We ran r²SCAN+rVV10 with HSE06 band edges on a NaI(100) (Fm-3m)/AgInTe<sub>2</sub>(001) (I-42d) stack, lattice match 2 and found that its valence offset (film less substrate) is -0.554 eV and its conduction offset (film less substrate) is 3.12 eV.